formula & symmetry & case & theory & result \\
\hline
Ba$_3$Ge$_2$ & P4$_3$2$_1$2, #96 & (100) facet, t$_{film}$ = 6.2 Å & PBEsol & surface energy 0.46 J/m² \\
SSiZr & P4/nmm, #129 & Sn-for-Zr substitution, 1-in-8 doping, with -2.4% equibiaxial strain parallel to (001) & revTPSS & calculated gap between filled and empty levels 0.000 eV \\
Co$_2$GeNiSi & P$\bar{6}$m2, #187 & (11$\bar{2}$0) facet, t$_{film}$ = 5.7 Å & PBE & mean distance to the nearest neighbour 2.338 Å; distance between the film's outermost nuclei 4.019 Å; shortest distance between two atoms 2.210 Å \\
In3Al2GaP3As3 & Cm & - & PBEsol+D3(BJ) & hole mass (harmonic mean over directions) 0.148 m_e \\